First-principles data

Q: What does PBEsol give for the magnesium vanadium gallium carbide MgV4GaC2 (P-6m2)?
A: The compression modulus is 151 GPa.